{"compound": "Pb2HfTiO6", "space_group": "P4/mmm", "system": "at 6 GPa", "method": "DFT (PBEsol)", "atomic volume [A^3/atom]": 12.7}
{"compound": "MoWS2Se2", "space_group": "P3m1, no. 156", "system": "+2% uniaxial strain parallel to [11-20]", "method": "GLLB-SC", "directional harmonic mean hole mass ⟨1/mh*⟩⁻¹ [m0]": 0.734}
{"compound": "Al2NiRu", "space_group": "P4mm, no. 99", "system": "+0.5% uniaxial strain parallel to [001]", "method": "RPBE", "atomic volume [A^3/atom]": 13.1}
{"compound": "HfSSe", "space_group": "P-6m2, no. 187", "method": "rVV10", "remark": "doubtful: it includes the strain energy of another functional's geometry", "E_f [eV/atom]": -1.28}
{"compound": "TiO2", "space_group": "P3221, no. 154", "method": "DFT (PBE)", "lowest ω_opt(Γ) (< 0 if imaginary) [cm^-1]": 20.43, "ε∞ (isotropic average)": 3.657, "orientationally averaged refractive index in the long-wavelength limit": 1.912, "optical anisotropy Δn (ne − no)": 0.036, "experiment": "TiO2 (phase not stated): refractive index 2.5 (powder); TiO2 (rutile, P42/mnm): electronic permittivity 7, size of the birefringence 0.28 (single crystal, synthetic)"}
{"compound": "GaIn3TeSe3", "space_group": "Cm, no. 8", "system": "+2% uniaxial strain parallel to [001]", "method": "PBE+D3(BJ)", "computed Eg [eV]": 0.17}
{"compound": "SnAl2BaO6", "space_group": "R32, no. 155", "method": "DFT (PBE)", "computed minimum direct band gap [eV]": 0.330}
{"compound": "TiMoAl4", "space_group": "Amm2", "method": "MACE-MPA-0 (machine-learned potential)", "remark": "without LO-TO splitting", "highest optical phonon frequency at Γ [cm^-1]": 345}